DFT results

- hydroxylated α-cristobalite SiO2(101) (single silanols, 4.9 OH/nm²), band of the O-H stretch of weakly hydrogen-bonded OH bonded to Si (one mode per cell) at the reacting site after the step Hf-O-H* + SiMe3(NMe2) → Hf-O-SiMe3* + HNMe2 (earlier: HfCl4 binds at O-H and loses Cl as HCl, then H2O replaces the grafted group's Cl with OH, releasing HCl (three times)), A_cell = 1.6 nm²: r2SCAN+rVV10 (remark: the product may have lower forms) ⟨d⟩ of the stretching bonds 0.965 Å, k_∥ (Cartesian, interatomic, along the bond) 48.2 eV/Å², H···C H-bond distance 2.54 Å
- amorphous InGaZnO4 with 6.9 OH per nm², band of the antisymmetric Si-Cl stretch of Cl bonded to Si (3 modes per cell) at the reacting site before the step O-Si(SiCl3)Cl2* + H2O → O-Si(SiCl3)Cl(OH)* + HCl (earlier: Si2Cl6 binds at O-H and loses Cl as HCl; SiCl3 = trichlorosilyl), 1.2 nm² cell: rev-vdW-DF2 (remark: one small patch, and a learned potential made the glass) ⟨d⟩ of the stretching bonds 2.064 Å
- β-Si3N4(0001) surface terminated with 6.0 NH2 and 6.0 NH per nm², band of the antisymmetric Si-N stretch of NH bonded to two Si (one mode per cell) at the reacting site after the step N-H* + SiH3(NiPr2) → N-SiH3* + HNiPr2, A_cell = 1.5 nm²: DFT (PBEsol) (remark: the product may have lower forms) ⟨d⟩ of the stretching bonds 1.721 Å
- otherwise bare Si(001)-2×1, band of the Si-Br stretch of Br bonded to Si (mixed with the motion of the slab's own bonds; one mode per cell) at the reacting site before the step Br* + H* → HBr(g) (at the two atoms of one dimer (Si-Br and Si-H)), A_cell = 2.4 nm²: DFT (PBEsol) ⟨d⟩ of the stretching bonds 2.251 Å
- bare Ru(0001) surface, band of the C-C stretch of CH3 bonded to C (one mode per cell) at the reacting site before the step Et* + H* → C2H6 (earlier: C2H6 dissociates at a bond to H), A_cell = 1.0 nm²: DFT (PBEsol) ⟨d⟩ of the stretching bonds 1.533 Å
- bare Mo(110) surface, band of the C-H stretch of CH3 bonded to N (the lower in wavenumber of 2 such; 2 modes per cell) at the reacting site before the step NMe2* + H* → HNMe2 (earlier: HNMe2 dissociates at a bond to H), A_cell = 1.1 nm²: DFT (PBEsol) ⟨d⟩ of the stretching bonds 1.120 Å
- bare monoclinic HfO2(-111), band of the Hf-F stretch of F bonded to Hf and Mo (mixed with the Hf-F stretch of F bonded to two Hf; the 3rd highest in wavenumber of 3 such; one mode per cell) at the reacting site after the step MoF6 → MoF5* + F*, 1.3 nm² cell: DFT (PBEsol) (remark: other bonds also changed, which the equation doesn't show; the product may have lower forms) ⟨d⟩ of the stretching bonds 2.083 Å